Crystal, Space group, Theory, Lattice parameter along the a axis [Å], b lattice parameter [Å], c lattice constant [Å]
HfTiSi2, P21/m, DFT-PBE, 5.143, 3.711, 6.754